Task: estimate the r2SCAN+rVV10 result for the short-circuited W(110)/Pca2_1-HfO2(001)/W(110) heterostructure (8 cation planes thick, bcc W strained to fit the film, abrupt single-domain model, polarization counted from cubic fluorite, with 1/2 O added and 1/2 H added for each outermost cation at its top interface) (remark: not checked against measurements; such voltages were far off in lab checks, mostly with the wrong sign).
Answer: built-in voltage (top electron barrier minus bottom, at zero displacement field) -0.02 V

Q: What does LDA on r2SCAN+rVV10 geometries give for a shorted capacitor of polar (Pca21) Hf0.5Zr0.5O2 (111) between Ir(111) electrodes (6 cation planes thick, ordered alloy, fcc Ir strained to fit the film, abrupt single-domain model, polarization counted from cubic fluorite, with 1/2 H added for each outermost cation at its top interface) (remark: not checked against measurements; such voltages were far off in lab checks, mostly with the wrong sign)?
A: The built-in voltage (top electron barrier minus bottom, at zero displacement field) is -0.09 V.

Task: estimate the PBEsol on r2SCAN+rVV10 geometries result for the short-circuited W(110)/Pca2_1-ZrO2(001)/W(110) heterostructure (8 cation planes thick, bcc W strained to fit the film, abrupt single-domain model, polarization counted from cubic fluorite, with 1/2 N added for each outermost cation at its top interface) (remark: not checked against measurements; such voltages were far off in lab checks, mostly with the wrong sign).
Answer: built-in voltage (top electron barrier minus bottom, at zero displacement field) -0.21 V

Task: estimate the r2SCAN+rVV10 result for the short-circuited W(110)/Pca2_1-Hf0.5Zr0.5O2(001)/W(110) heterostructure (8 cation planes thick, ordered alloy, bcc W strained to fit the film, abrupt single-domain model, polarization counted from cubic fluorite, with Sc in place of all the outermost cations and 1/2 O removed for each outermost cation at its top interface) (remark: not checked against measurements; such voltages were far off in lab checks, mostly with the wrong sign).
Answer: built-in voltage (top electron barrier minus bottom, at zero displacement field) -0.14 V